Within harmonic transition-state theory on optB88-vdW//rev-vdW-DF2, the elementary step AlH(CH$_3$)$_2$* → AlH(CH$_3$)* + CH$_3$* on IrAl(110) (Al/Ir termination) precovered with 7.8 Cl per nm² (periodic surface cell of 1.02 square nanometres) (remark: the same calculation in rev-vdW-DF2 missed its lab check on clean surfaces' barriers; the saddle has no imaginary mode on a rigid slab; the surface itself rearranges; the layer rearranges into a higher form than its reference, and a lower one may exist; the barrier may be too low, as DFT didn't follow the whole path; any barrier to entering the layer is left out) is found to have a log10 of the reactive uptake coefficient at 300 °C, excluding site blocking by the layer of 0.0.
A B-on-Si substitution next to an Y-on-Hf substitution (B$_{\mathrm{Si}}$–Y$_{\mathrm{Hf}}$) in HfSiO$_4$ (hafnium orthosilicate) [I4$_1$/amd, tetragonal] (most stable configuration of each charge state) was studied in DD-r2SCAN (remark: the pair may not be bound; not checked against measurements), where its lowest principal value of the force dipole tensor at defect charge q = -2, Fermi level at the top of the valence band (positive when it dilates the crystal) equals 2.2 eV, its elastic dipole tensor, middle principal component, q = -2, E$_F$ at VBM, positive if the defect expands the lattice equals 5.8 eV and its maximum eigenvalue of the elastic dipole tensor P$_{ij}$ for q = -2 and E$_F$ = E$_{VBM}$ (positive = expansive) equals 6.0 eV.
the oxidation of the Si-Si bond in the silicon cluster model SiH(SiH$_3$)$_2$-SiH$_3$ by H$_2$O$_2$ in aqueous solution (stepwise oxidation mechanism, 6 additional explicit waters, etchant concentration 1 mol/L) was studied in r2SCAN-D4/SMD//B3LYP-D4 (remark: this method missed its lab check), where its free energy of activation ΔG$_{act}$ (25 °C, max. rise from reactants or any prior minimum) equals 80.7 kJ mol⁻¹ and its log₁₀(k$_{TST}$/s⁻¹) per bond (25 °C, [etchant] = 1 M) equals -1.3.
the reaction Rh(C2H4)2(acac)* → Rh(C2H4)2* + acac* on Rh(111) precovered with 1.3 acac per nm² (1.57 nm² cell, acac: acetylacetonate) was studied in r2SCAN+rVV10//rev-vdW-DF2 (remark: the same calculation in rev-vdW-DF2 missed its lab check on clean surfaces' barriers; any barrier to entering the layer is left out; the slab's lower magnetic state isn't used), where its saddle-point energy with respect to the gaseous reactant equals -2.26 eV.
Within ωB97M-V/SMD//B3LYP-D4 with 12 explicit outer waters, the aqueous equilibrium [Mo(OH)4(H2O)2] + C6H8O7 ⇌ [Mo(C6H6O7)(OH)2(H2O)] + 3 H2O (ligand, in any protonation state: citrate) (remark: not checked against measurements, and ωB97M-V/SMD's mean absolute error on binding constants is 2.5 log units) is found to have a common logarithm of the reaction equilibrium constant at 25 °C of 9.1 and a standard Gibbs free energy of reaction at 25 °C of -52.1 kJ mol⁻¹.
Within r2SCAN+rVV10, Fe3 adsorbed on single-layer 1T-SnS$_2$ (lowest-energy structure found, surface reactions included) (remark: this method missed its lab check; an atom lies within the surface; it reacts with the surface, and a lower structure may well be missing) is found to have an island binding energy per atom with respect to well-separated adatoms (> 0 if bound) of 0.62 eV, an E$_f$/atom, referenced to the bulk metal of 0.57 eV and an energy released per atom on forming the adsorbed cluster from free gas-phase atoms (positive if exothermic) of 4.32 eV.
A surface Al atom (bonded to 3 N and F; 1.8 Å below the adsorbate-free surface's top heavy atom; Al-N 1.87 to 1.93 Å, Al-F 1.91 Å) beside intact adsorbed Hf(NMe2)4 on AlN(0001), with three F for every four top Al atoms (coverage 1.00 per nm²) was studied in r2SCAN on r2SCAN+rVV10 geometries (remark: the slab has an unscreened polarization field; partly dissociated, with a bond stretched by over 18%; a bond of the surface opens), where its Bader charge on Al in the ground state equals 2.43 e and its Bader charge of Al with the core hole (hole charge included) equals 2.66 e.
Within HSE06, (V_As + H) near the interface of cation-terminated In$_{0.5}$Ga$_{0.5}$As(001) with overlying Al$_2$O$_3$ (interface 1 (cation-terminated upper (001) face of In$_{0.5}$Ga$_{0.5}$As under Al$_2$O$_3$), 4.9 Å into In$_{0.5}$Ga$_{0.5}$As) (remark: one site in one model; shallow levels aren't counted) is found to have a most stable defect charge state with the Fermi energy at the valence-band maximum of In$_{0.5}$Ga$_{0.5}$As of 2 e and a stable charge state at the CBM of In$_{0.5}$Ga$_{0.5}$As of 0.00 e.
gaseous Co(C2H4)2 (name: bis(ethylene)cobalt) was studied in binary-encounter-Bethe (BEB) theory on G0W0 levels//ωB97X-D3(BJ) (remark: not checked against measurements; spin-contaminated), where its electron-impact total ionization cross section (TICS) at 50 eV equals 15.2 Å², its electron-impact total ionization cross section (TICS) at 70 eV equals 16.3 Å², its electron-impact total ionization cross section (TICS) at 100 eV equals 16.2 Å², its electron-impact total ionization cross section (TICS) at 200 eV equals 13.6 Å², its electron-impact total ionization cross section (TICS) at 500 eV equals 8.50 Å² and its electron-impact total ionization cross section (TICS) at 1000 eV equals 5.31 Å².
Within r2SCAN+rVV10, an orthorhombic (Pca2_1) Hf$_{0.5}$Zr$_{0.5}$O$_2$(001) ferroelectric capacitor with W(110) electrodes at zero bias (8 cation planes thick, ordered alloy, bcc W strained to fit the film, abrupt single-domain model, polarization counted from cubic fluorite, with Nb in place of the metal of the electrode's first plane at its top interface, polarized away from the top interface, planes counted from the interface that the polarization points away from) (remark: not checked against measurements) is found to have a mean Bader charge per cation in cation plane 1 of 2.37 e, a mean Bader charge per cation in cation plane 2 of 2.67 e, a mean Bader charge per cation in cation plane 3 of 2.67 e, a mean Bader charge per cation in cation plane 4 of 2.67 e, a mean Bader charge per cation in cation plane 5 of 2.67 e and a mean Bader charge per cation in cation plane 6 of 2.67 e.
interstitial-type H defect near the boundary of non-crystalline HfO$_2$ on non-crystalline In$_2$O$_3$ (on the a-In$_2$O$_3$ side, 3.2 Å from interface 1, bonds: 1 O at charge +1, 1 In at charge -1) was studied in HISS (remark: one site in one model; includes a wider rearrangement of the stack; not converged with the cell's size; the same calculation in HSE06 missed its lab check), where its effective electron correlation energy, U_eff, of the defect in charge state 0 equals -6.58 eV.
Interstitial Ca (Ca$_{\mathrm{i}}$) diffusion in cubic yttrium(III) oxide (path: the lowest for long-range travel, charge +2) was studied in PBEsol (remark: not checked against measurements), where its migration energy equals 1.56 eV, its migration volume (positive if pressure raises the barrier) equals 5.6 Å3, its biaxial strain sensitivity of the activation energy for migration, (001) plane, tension positive, signed minimum over orientations equals -171 meV/%, its maximum ∂E$_m$/∂ε$_{biax}$ over orientations, (001) plane, tensile strain positive equals 25 meV/%, its smallest signed change in migration barrier per unit tensile strain over all orientations, uniaxial stress along [110] equals -143 meV/% and its largest (most positive) strain coefficient of the migration energy among orientations, under uniaxial tension along [110] equals 58 meV/%.
An O atom (bonded to 2 In and 2 Ga; 3.41 Å from the defect) at an O vacancy holding one H (charge -1; as H on metal; the missing O was bonded to 2 In and 1 Ga; nearest metals Ga at 1.9 Å, In at 2.1 Å, In at 2.3 Å, In at 3.2 Å and Ga at 3.3 Å) in a-InGaO (In:Ga = 2:1) was studied in HSE06 on r2SCAN geometries (remark: such values missed their lab check; a learned potential made the glass; metals trap two of the electrons, and in HSE06 such forms are almost never as stable as charge +1), where its ¹⁷O quadrupolar coupling constant C_Q equals -2.92 MHz.
Within r2SCAN+rVV10, the band of the rock of GeH3 bonded to Si (mixed with the motion of the slab's own bonds; 2 modes per cell) at the reacting site after the step Ge2H6(g) → GeH3* + GeH3* (at two bonded surface atoms (bare Si and bare Ge)) on Si(110) with adsorbed H covering the rest of the surface (slab model with a cell area of 1.3 nm²) (remark: not checked against measurements; the product may have lower forms) is found to have an I$_{IR}$ per cell (E ⊥ surface) of 1.5 km/mol.
Cl_O in amorphous In-Zn oxide (In:Zn = 1:2) was studied in HISS (remark: a learned potential made the glass; not checked against measurements; a lower hop is often missed; one hop doesn't show how mobile it is), where its σ over sites of the minimum single-hop migration barrier, Cl at q = +1 equals 0.91 eV.
Within PBEsol on r2SCAN geometries, vacancy-mediated migration of Fe in IrSi (iridium monosilicide) [Pnma, orthorhombic] (replacing iridium, paired with an iridium vacancy, b the shortest and c the longest axis) (remark: not checked against measurements; an upper bound; activation energies built on it missed their lab check) is found to have an activation energy for migration in the [010] direction of 2.86 eV, an upper limit of the migration energy within the (100) plane of 3.01 eV, an E$_m$ (3D), upper bound of 3.29 eV and a highest saddle-point energy for solute jumps, relative to the most stable solute–vacancy pair of 2.67 eV.
A La-on-Si substitution (La$_{\mathrm{Si}}$) in MoSi$_2$ (moly disilicide) [I4/mmm, tetragonal] (element-rich limits at μ$_i$ = μ$_i$(pure element) or where a vacancy formation energy reaches zero, other compounds neglected) was studied in PBEsol on r2SCAN geometries (remark: not checked against measurements; may not be converged with the cell's size), where its La impurity formation energy in the Mo-rich limit, referenced to bulk La equals 3.85 eV and its La impurity formation energy in the Si-rich limit, referenced to bulk La equals 4.76 eV.
a Ga vacancy with added 3 H near the interface of amorphous SiO2 on amorphous InGaZnO4 (2.6 Å into the amorphous InGaZnO4 from interface 1) was studied in HISS (remark: one site in one model; the defect moves or rebonds away from this site; includes a wider rearrangement of the stack; an unsure charge correction; the passivant doesn't stay bonded at the defect; not checked against measurements), where its binding energy against dissociation into 3 free H atoms (positive = bound), at E$_F$ = E$_V$ of amorphous InGaZnO$_4$ equals 17.37 eV.
Within r2SCAN, a Li-on-Zn substitution next to a Se vacancy (Li$_{\mathrm{Zn}}$–V$_{\mathrm{Se}}$) in ZnSe (zinc(II) selenide) (most stable configuration of each charge state) (remark: not checked against measurements) is found to have a (+/-) level relative to the valence band maximum of 1.31 eV, a dε(+1/-1)/dP, referenced to the VBM of -116 meV/GPa and a shift per unit pressure of the (+1/-1) trap depth measured from the conduction band edge, E$_C$ − E$_T$ of 181 meV/GPa.
An oxygen divacancy (V$_{\mathrm{O}}$–V$_{\mathrm{O}}$) in theta-aluminium oxide (charge -1, spin 1/2, on the O site with 3 Al at a mean 1.83 Å and the O site with 3 Al at a mean 1.79 Å, about C1 symmetry, nucleus: Al with 3 O at 1.80 to 1.91 Å, 2.97 Å from the atom with the most spin) was studied in r2SCAN on HSE06 geometries, where its e²qQ/h of ²⁷Al equals -9.33 MHz and its integrated spin magnetization in the atom's Voronoi volume equals 0.119 electrons.
Within LAK on r2SCAN geometries, an O atom (bonded to 1 In and 2 Ga; 2.25 Å from the defect) at interstitial H (charge -1; as a hydroxyl; nearest metals Ga at 2.6 Å, In at 2.6 Å, In at 2.6 Å, Ga at 3.1 Å and In at 3.2 Å) in a-InGaO (In:Ga = 1:1) (remark: such values missed their lab check; a learned potential made the glass; it may ionize in a larger cell; metals trap two of the electrons, and in HSE06 such forms are almost never as stable as charge +1; includes a lasting rearrangement of the glass) is found to have a ¹⁷O quadrupolar coupling constant C_Q of 5.03 MHz.
A C atom (bonded to H and 2 O) of intact adsorbed HCOOH on amine-functionalized monoclinic HfO$_2$(001) bearing 3.8 bridging NH$_2$ and 3.8 bridging OH groups per square nanometer (surface coverage 0.95 nm⁻²) was studied in r2SCAN ΔSCF on r2SCAN+rVV10 geometries (remark: its lab check passed, but had no case like this; the surface is metastable, as it has a lower form; at best metastable, as a reacted form is lower; less sure, as electrons probably drifted into a level that the hole pulls down), where its C 1s binding energy (referenced to the vacuum level of the adsorbate-free surface, calibrated to one measured line) equals 294.02 eV.
An O atom (bonded to 3 Ga and 1 Zn at 1.87 to 2.42 Å) in a-GaZnO (Ga:Zn = 5:1) (melt-quench model no. 6, without defects) was studied in r2SCAN (remark: such values missed their lab check; a learned potential made the glass), where its ¹⁷O quadrupolar coupling constant C_Q equals 4.75 MHz and its asymmetry parameter η of the electric field gradient tensor equals 0.74.
Within HSE06, a Ge-on-Al substitution next to an Al vacancy (Ge$_{\mathrm{Al}}$–V$_{\mathrm{Al}}$) in AlAs (aluminium arsenide) (lowest-energy state along the hop path) (remark: not checked against measurements) is found to have a relaxation volume ΔV$_{rel}$ of the -2 charge state, Fermi energy at the valence band edge of -12.2 Å3 and a relaxation volume for q = -2, E$_F$ at the CBM of -5.4 Å3.